First-principles data

## orthorhombic Ti2Zr2BiSb (Cmcm, orthorhombic)
HSE06 results
remark: doubtful: the cell and its end members may not have kept one structure
energy of mixing from TiZrBi and TiZrSb in the I4/mmm structure: 3.929 meV/atom

## orthorhombic Ti4Zr4Bi3Sb (Amm2, orthorhombic)
PET-OMat-S (machine-learned potential) results
remark: doubtful: the cell and its end members may not have kept one structure
energy of mixing from TiZrBi and TiZrSb in the I4/mmm structure: 5.256 meV/atom

## orthorhombic Ti4Zr4BiSb3 (Amm2, orthorhombic)
SOGGA results
remark: doubtful: the cell and its end members may not have kept one structure
energy of mixing from TiZrBi and TiZrSb in the I4/mmm structure: 2.847 meV/atom